Calculated properties

crystal & system & functional & Voronoi spin population of the atom [electrons] \\
\hline
Si & substitutional Ge adjacent to a N interstitial defect, charge 0, spin 1/2, about Cs symmetry, nucleus: Ge with 4 Si at 2.41 to 2.49 Å, part of the defect, 3.98 Å from the atom with the most spin & PBEsol on HSE06 geometries & 0.003 \\